DFT results

Compound  Space group  Case  Functional  Surface energy [J/m²]
wurtzite ZnO(10-10) surface  -  -  DFT (r2SCAN)  1.1
BaZn(102) surface  Pnma  -  DFT (r2SCAN)  0.5
CuAu-ordered GaAlAs2(210) surface  -  -  r2SCAN+rVV10  1.2
RhCu2Ga7(001) surface  P4/mnc  -  DFT (r2SCAN)  0.9
Zr3Al2O  P4/mbm  (110) surface  DFT (r2SCAN)  1.5
TaNb12Al3(010) surface  Pmmm  -  DFT (r2SCAN)  2.4
ScMn6Sn6(0001) surface  P6/mmm  -  DFT (r2SCAN)  0.8
Ru2TcGa(110) surface  Fm-3m  -  DFT (r2SCAN)  2.4
CsCl-type LiAg(110) surface  -  -  DFT (r2SCAN)  0.7
wurtzite MgSe(11-20) surface  P63mc  -  r2SCAN+rVV10  0.6
η-Zr4Pd2O(331) surface  -  -  DFT-PBEsol  1.9
FeSi-type TcSi(110) surface  -  -  DFT (r2SCAN)  2.5